DFT results

* one O2 molecule on free-standing monolayer 1H-MoS2 with a vacancy of one Mo and three of its S neighbours (cut from the upper face), dissociative chemisorption state: HSE06-D3(BJ) on r2SCAN+rVV10 geometries (remark: the defect has reconstructed, with an atom moved to another site; one such state, which may not be the lowest) max. antiparallel local moment (PAW sphere, absolute value) 0.60 μ_B, largest magnitude among the atomic moments, PAW sphere 0.68 μ_B, theoretical zone-center energy gap in a periodic sheet of 77 atoms 0.99 eV
* one H2S molecule on free-standing graphene with a six-atom hole (one ring), dissociated and chemisorbed: rev-vdW-DF2 on r2SCAN+rVV10 geometries (remark: one such state, which may not be the lowest) max. antiparallel local moment (PAW sphere, absolute value) 0.52 μ_B, largest magnitude among the atomic moments, PAW sphere 0.52 μ_B
* single O atom on suspended graphene containing a hexavacancy (one C6 ring removed), atom at the site where it lands: HSE06-D3(BJ) on r2SCAN+rVV10 geometries max. antiparallel local moment (PAW sphere, absolute value) 0.57 μ_B, largest magnitude among the atomic moments, PAW sphere 0.57 μ_B
* one Ne atom on free-standing monolayer 1H-MoS2 with a vacancy of one Mo and three of its S neighbours (cut from the upper face), at the transition state for permeation: HSE06-D3(BJ) on r2SCAN+rVV10 geometries (remark: the defect has reconstructed, with an atom moved to another site) max. antiparallel local moment (PAW sphere, absolute value) 0.72 μ_B, largest magnitude among the atomic moments, PAW sphere 0.72 μ_B, theoretical zone-center energy gap in a periodic sheet of 77 atoms 1.25 eV